Computed values

Formula	Symmetry	Case	Functional	Result	experiment
epsilon-elemental iron	-	(11-20) biaxial strain, ε = +1.5%	DFT (r2SCAN)	a 2.456 Å; length of lattice vector c 3.902 Å; crystallographic density D_x 9.204 g/cm3; mean distance to the closest neighbouring atom 2.406 Å; minimum distance from Fe to its nearest neighbors 2.406 Å; largest Fe–ligand distance in the first coordination shell 2.456 Å	unstrained Fe (α, bcc, Im-3m): density 7.87 g/cm³ (298 K)
BaLaPd2	P4/mmm	-	WC	volume 25.7 A^3/atom	-